r²SCAN predicts that Ta₆V₅Ru (#71) has a local magnetic moment on Ru of 0.03 Bohr magnetons. r2SCAN+rVV10 predicts that C₂₆H₂₆Cl₄P₂W (#2) has a local magnetic moment on W of 1.04 Bohr magnetons. r²SCAN gives Sc₂ZrFe₉ (#166) a local magnetic moment on Sc of -0.65 Bohr magnetons and a local magnetic moment on Zr of -0.71 Bohr magnetons. r²SCAN predicts that Cr₂Mn₃C₂ (#15) has a local magnetic moment on Cr of -2.03 Bohr magnetons and a local magnetic moment on C of -0.08 Bohr magnetons. r2SCAN+rVV10 gives GaMo₄Te₈ (#216) a local magnetic moment on Mo of 0.21 Bohr magnetons. r²SCAN gives La₃FeAg (#12) a local magnetic moment on Fe of 2.46 Bohr magnetons. r2SCAN+U+rVV10 gives CuMoBr₆ (#148) a local magnetic moment on Cu of -0.50 Bohr magnetons, a local magnetic moment on Mo of 2.04 Bohr magnetons and a local magnetic moment on Br of -0.15 Bohr magnetons. r²SCAN predicts that Ni₂Pt (#62) has a local magnetic moment on Pt of 0.27 Bohr magnetons. r²SCAN predicts that LaYTi (#129) has a local magnetic moment on La of 0.06 Bohr magnetons, a local magnetic moment on Y of -0.22 Bohr magnetons and a local magnetic moment on Ti of 0.84 Bohr magnetons. r²SCAN predicts that YCo₉Zn₂ (#127) has a local magnetic moment on Y of -0.26 Bohr magnetons and a local magnetic moment on Zn of -0.05 Bohr magnetons. r2SCAN+U predicts that KPu₂Cl₆ (#162) has a local magnetic moment on Pu of 5.12 Bohr magnetons. r2SCAN+rVV10 predicts that MnSeAt (Pmmn) has a local magnetic moment on Mn of 3.99 Bohr magnetons, a local magnetic moment on Se of -0.12 Bohr magnetons and a local magnetic moment on At of -0.07 Bohr magnetons. r²SCAN gives Zr₄PdZn₃ (#123) a local magnetic moment on Pd of 0.11 Bohr magnetons. r²SCAN predicts that Mn₅Co (#123) has a local magnetic moment on Co of 1.73 Bohr magnetons. r²SCAN predicts that VPd₁₄Ag (#123) has a local magnetic moment on V of -1.63 Bohr magnetons. r²SCAN gives VMn2Al3 (P4mm) a local magnetic moment on V of 1.87 Bohr magnetons. r2SCAN+U+rVV10 gives TlSn₂VBr₈ (#2) a local magnetic moment on V of 1.85 Bohr magnetons. r²SCAN predicts that K3Eu(BO3)2 (Pnnm) has a local magnetic moment on Eu of 5.96 Bohr magnetons. r2SCAN+U+rVV10 gives Tl₃MnCl₇ (#127) a local magnetic moment on Mn of 3.18 Bohr magnetons. r²SCAN gives La2IrS5 (Pbam) a local magnetic moment on Ir of 0.28 Bohr magnetons. r²SCAN predicts that Li₃Ce₃NpS₈ (#166) has a local magnetic moment on Ce of 0.98 Bohr magnetons and a local magnetic moment on Np of 2.96 Bohr magnetons. r²SCAN predicts that Co₃Ga (#71) has a local magnetic moment on Ga of -0.04 Bohr magnetons. r²SCAN predicts that Ir₂FeAl (#123) has a local magnetic moment on Ir of 0.53 Bohr magnetons and a local magnetic moment on Fe of 3.42 Bohr magnetons. r2SCAN+U predicts that Sr₂MnNpO₆ (#14) has a local magnetic moment on Mn of 4.08 Bohr magnetons and a local magnetic moment on Np of 1.37 Bohr magnetons. r2SCAN+rVV10 gives Na₂CaPuCl₈ (#10) a local magnetic moment on Pu of 3.87 Bohr magnetons. r²SCAN predicts that MnCo₄Ga₃ (#47) has a local magnetic moment on Mn of 3.34 Bohr magnetons. r²SCAN predicts that AgMnUSe4 (Imma) has a local magnetic moment on Mn of 4.10 Bohr magnetons and a local magnetic moment on U of 1.86 Bohr magnetons. r2SCAN+rVV10 gives CoSc6I10 (P-1) a local magnetic moment on Co of -0.33 Bohr magnetons. r2SCAN+rVV10 gives PaOTe (#129) a local magnetic moment on Pa of 0.77 Bohr magnetons, a local magnetic moment on O of -0.03 Bohr magnetons and a local magnetic moment on Te of -0.06 Bohr magnetons. r2SCAN+U gives CoFe₃V₂(PO₄)₆ (#1) a local magnetic moment on Co of -3.01 Bohr magnetons. r2SCAN+U predicts that Sr₂NiO₃F (#107) has a local magnetic moment on Ni of 1.14 Bohr magnetons. r²SCAN predicts that TiNi₆Pd (#123) has a local magnetic moment on Ti of -0.22 Bohr magnetons and a local magnetic moment on Pd of 0.12 Bohr magnetons.